Formula	Space group	Theory	Result
ScNiGa2	Cmcm	r2SCAN	density ρ 6.60 g/cm^3; energy relative to the most stable decomposition products -44 meV/atom; cohesive energy (E_coh) 4.27 eV/atom; DOS at the Fermi level 0.36 per eV per atom
Ga1 Na1 Te2	Fdd2	r2SCAN+rVV10	magnetization M 0.00 μB/atom